crystal  symmetry  case  method  remark  result
Mo$_{3}$S$_{4}$Se$_{2}$  Cm  -  r2SCAN+D3(BJ)  -  harmonic mean of the directional hole effective masses 0.772 m₀
C$_{14}$H$_{14}$N$_{4}$O$_{4}$  P-1  -  rVV10  without LO-TO splitting  highest optical phonon frequency at Γ 3132 1/cm
AgBr3  R-3m  -  r²SCAN  -  a-axis length 4.233 Å; cell length c 24.24 Å; D$_{calc}$ 4.604 g/cm^3; average distance from each atom to its closest neighbor 2.641 Å
VPtTe$_{4}$ (vanadium platinum telluride)  P2/m  -  DFT-LDA  -  E$_{form}$ -0.21 eV/atom
Ga$_{4}$In$_{3}$P$_{5}$As$_{2}$  R3m  -1.5% biaxial strain in the (0001) plane  r²SCAN  -  theoretical band gap 0.63 eV
Sc$_{6}$Zn$_{4}$CdSi (scandium zinc cadmium silicide)  Cmmm  -  GGA-PBEsol  -  bulk modulus 85 GPa
Ir2Co3Ag  P3m1  -  PET-OMat-S (machine-learned potential)  -  frequency of the lowest Γ-point optical mode (negative values denote imaginary frequencies) 47.11 1/cm
IrIn6O12  R-3  +0.5% uniaxial strain along [0001]  GGA-PBEsol  -  E$_{strained}$ − E$_{unstrained}$ 0.140 meV atom⁻¹; uniaxial stress σ (positive in tension) 0.874 GPa
Li$_{6}$Si (lithium silicide)  R-3m  -  r²SCAN  -  electronic density of states near the Fermi level (within about 0.2 eV) 0.259 states/eV per atom
AlInS2  R-3m  on the lattice of ScInS2  PET-MAD-S 1.6 (machine-learned potential)  -  isotropic shear modulus μ (Hill approximation) 23.81 GPa; E$_{Hill}$ 58.96 GPa; c$_{11}$ 74.81 GPa; c$_{12}$ 25.66 GPa; c$_{13}$ 15.30 GPa; c$_{33}$ 75.90 GPa
Na$_{2}$ScInCl$_{6}$ (sodium scandium indium chloride)  R3  +2.25% uniaxial strain along [1-100]  MACE-MPA-0 (machine-learned potential)  -  E$_{strained}$ − E$_{unstrained}$ 0.639 meV atom⁻¹; uniaxial stress σ (positive in tension) 0.318 GPa
intermetallic Ta$_{2}$Ni$_{3}$PdAu$_{2}$  Ibam  Ibam order with 50% unlike pairs  HISS  -  electronic density of states near the Fermi level (within about 0.4 eV) 0.495 states/eV per atom